When K2O (CaF2 type, Fm-3m) is measured, the density is 2.32 g/cm³. We ran GGA-PBEsol on K2O (Pnma) and found that its density is 2.65 g/cm³ and its energy above competing phases is 32 meV/atom. When MnNb2N3 (C2/m) is calculated with r²SCAN, the density is 7.39 g/cm³, the energy above competing phases is 102 meV/atom, the cohesive energy is 6.07 eV/atom and the states at Fermi level is 0.07 per eV per atom. We ran r²SCAN on TiTa2AgZnSn2Ge (P4mm) and found that its density is 10.13 g/cm³, its energy above competing phases is 240 meV/atom, its cohesive energy is 4.44 eV/atom and its states at Fermi level is 0.44 per eV per atom. Experimentally, MgIn2Te4 (I-42m) has a density of 5.39 g/cm³ (β-Cu2HgI4 type). When MgIn2Te4 (I-42m) is calculated with r2SCAN+rVV10, the density is 5.17 g/cm³, the energy above competing phases is -7 meV/atom and the cohesive energy is 3.05 eV/atom.